Simulation summary

RPBE ΔSCF on r2SCAN+rVV10 geometries run on (111) surface of TiN with a full oxygen overlayer where the next nitrogen layer would lie and hydrogen on every third oxygen atom, surface Ti atom (bonded to 3 O, and to 2 F of the adsorbate; 1.0 Å above the adsorbate-free surface's top heavy atom) beside reacted XeF2 (split into Xe (with no bond to the surface) and 2 × F (on Ti)), at a coverage of 1.08/nm² (remark: its lab check passed, but had no case like this; an idealized termination; other products may be lower) finished: Ti 2p3/2 relative binding energy (substrate line set to zero) = 1.60 eV